First-principles data

* Co8SbO4(PO4)3F4 (space group #1): r²SCAN+U calculated band gap 2.96 eV
* yttrium bismuth oxide Y2Bi2O (space group #12): r²SCAN+rVV10 bulk modulus 57 GPa
* Ag16Hg8Ge7WS32 (space group P1): HSE06 calculated band gap 0.45 eV
* intermetallic Ca3Cu4 (space group #71): r2SCAN shear modulus 21 GPa, Young's modulus 54 GPa
* ordered Mg0.8Hg0.2Se (space group #160): r²SCAN+rVV10 shear modulus 16 GPa, Young's modulus 43 GPa
* GaGeO3 (space group #148): r2SCAN net moment 0.00 μB/atom
* lithium manganese fluoride LiMn2F7 (space group #15): r²SCAN+U (remark: the magnetic order is undecided) largest atomic moment 3.29 μB, magnetisation 0.82 T, lead of parallel spins over the best other order 0.0 meV per magnetic atom
* Rb2Bi4Se7 (space group P21/m): HSE06 calculated band gap 1.21 eV
* magnesium mercury zinc sulfide Mg2HgZnS4 (space group #121): QSGW calculated band gap 3.90 eV
* bismuth nickel oxide Bi2NiO6 (space group #150): r²SCAN+rVV10 energy of formation -1.07 eV/atom
* chalcopyrite cadmium germanium diphosphide (space group #122): r²SCAN+rVV10 elongation of the equilibrium shape 1, flatness of the equilibrium shape 1.01, share of the equilibrium shape on its main form of face 34 %, mean surface energy of the equilibrium shape 0.90 J/m², formation energy of a 5 nm particle 0.000 eV per atom, sphericity of the equilibrium shape 0.96
* intermetallic V5Co (space group #65): r2SCAN net moment 0.04 μB/atom
* intermetallic Mo3Pd13 (space group #38), fluorine interstitial defect: r2SCAN binding energy of one added F atom 0.27 eV, volume that one added F atom takes up 15.8 Å³, change of the cell's net moment with one F atom added 0.00 μB
* ordered Sr0.5Ca0.5I2 (space group #10): HSE06 calculated least direct gap 4.55 eV
* sodium tin vanadium oxide NaSn2VO6 (space group #14): r²SCAN+U volume 13.0 Å³/atom
* chromium nickel silicide CrNi27Si26 (space group #221): PBEsol volume 11.0 Å³/atom